DFT results

r2SCAN meta-GGA run on rhombohedral Na3Sc2(PO4)3 (R32, no. 155) finished: calculated band gap = 5.2 eV
r2SCAN meta-GGA run on monoclinic ZrNbCo2As2 (P2_1/m, no. 11) finished: calculated band gap = 0.0 eV
evGW0 run on cubic Sr2AlAsO6 (Fm-3m, no. 225) finished: calculated band gap = 4.6 eV
r2SCAN+rVV10 run on Mn2OF2 (P-3m1) finished: calculated band gap = 2.4 eV
r2SCAN meta-GGA run on rhombohedral AuMo6S8 (R-3, no. 148) finished: calculated band gap = 0.0 eV
HSE06+D3 run on Tl2Sn2TeS2 (R-3m) finished: calculated band gap = 0.0 eV
r2SCAN+rVV10 run on tetragonal ZrPSe (I4/mmm, no. 139) finished: calculated band gap = 0.0 eV
HSE06 hybrid DFT run on orthorhombic MgTeO4 (Pnc2, no. 30) finished: calculated band gap = 3.4 eV